trigonal LiLaTe₂ [No. 156]; LDA; computed smallest direct gap: 1.906 eV
cubic krypton [No. 223]; rVV10; computed smallest direct gap: 6.455 eV [experiment: Kr (solid, Fm-3m): band gap 11.6 eV (single crystal)]